{"formula": "Zn₂Si₂PSb₃", "sg": "C2", "xc": "PBEsol", "volume per atom [Å^3/atom]": 24.8}